[DD-PBE0 on HSE06 geometries] 4H-SiC [P63mc], Mg on Si's site next to P on C's site, 4H polytype, charge 0, spin 1/2, on the quasi-cubic site of C and the quasi-cubic site of Si, about Cs symmetry, nucleus: C with 3 Si at 1.81 to 1.82 Å and 1 Mg at 2.03 Å, 3.56 Å from the atom with the most spin, mean of 2 alike: isotropic HFCC for ¹³C = 2.66 MHz, axial component b of the carbon-13 hyperfine tensor (A∥ = a + 2b) = 4.14 MHz, Voronoi atomic spin population ρ = 0.039 electrons
[PBEsol on HSE06 geometries] C [Fd-3m], Be on C's site next to O on C's site, charge -1, spin 1/2, about Cs symmetry, nucleus: C with 4 C at 1.48 to 1.55 Å, 1.48 Å from the atom with the most spin, mean of 2 alike: isotropic HFCC for ¹³C = -20.8 MHz, axial component b of the carbon-13 hyperfine tensor (A∥ = a + 2b) = 1.19 MHz, Voronoi atomic spin population ρ = 0.005 electrons